{"formula": "Sn₂MoO₆", "sg": "P4₂/mnm, tetragonal", "xc": "PET-OMat-S (machine-learned potential)", "G_VRH [GPa]": 70.92, "Young's modulus (Voigt–Reuss–Hill average) [GPa]": 188.8, "c11 [GPa]": 226.7, "c12 [GPa]": 158.4, "c13 [GPa]": 138.4, "c33 [GPa]": 382.0}